Computed values

* ordered Mg0.5Zn0.5S (110) surface (space group I-42d), 5.9 Å thin film: hybrid DFT (HSE06) ionisation energy 6.8 eV
* Au3Pt (110) surface (space group Pmmm), 4.6 Å thin film: hybrid DFT (HSE06) (remark: doubtful: it includes the strain energy of another functional's geometry) specific surface energy 1.0 J m-2
* GeV6W (space group Amm2), neutral vanadium monovacancy (v_V) (site 1 of 4), 32-site supercell: BEEF-vdW electronic density of states near the Fermi level (within about 0.4 eV) 1.020 states/eV per atom
* S2Se2SnTi (110) surface (space group Imm2), 10.2 Å thin film: DFT (r2SCAN) specific surface energy 0.3 J m-2
* Hf3Si2 (space group P4/mbm), Pt substituting for Hf (4-fold site), 1 in 24: DFT (r2SCAN) lattice parameter a 6.944 Å, lattice parameter c 3.676 Å, ⟨d⟩ from the doped site to its 4 NNs 2.722 Å, atomic volume change ΔΩ/Ω_0 -1.186 %
* GaNi6Ti (space group P4/mmm): hybrid DFT (HSE06) computed VBM–CBM gap 0.0 eV
* Au4Ga3Sn3 (space group P3m1), neutral Ga on the Au site (Ga_Au) (site 2 of 4), 40-site supercell: r2SCAN+SOC electronic density of states near the Fermi level (within about 0.4 eV) 0.322 states/eV per atom
* Al3Co7Fe2 (space group Immm): EAM (force field) V/N 12 Å³ per atom
* Cu2MgY2 (space group P4/mbm): DFT (LDA) electronic density of states near the Fermi level (within about 0.4 eV) 0.838 states/eV per atom
* PbPdYb (10-10) surface (space group P-62m), 13.5 Å thin film: DFT-PBEsol (remark: doubtful) electronic density of states near the Fermi level (within about 0.2 eV) 3.172 states/eV per atom
* C5Ti3VW (space group R3m), B replacing C (B_C) (site 4 of 5), site fraction 1/20: r2SCAN+SOC (remark: doubtful: it includes the strain energy of another functional's geometry) substitution energy -0.3 eV
* AuGa2PdSr (space group Cmme), neutral Au on the Ga site (Au_Ga) (4-fold site), 30-atom supercell, elemental reference states: hybrid DFT (HSE06) (remark: doubtful: it includes the strain energy of another functional's geometry) E_form 0.3 eV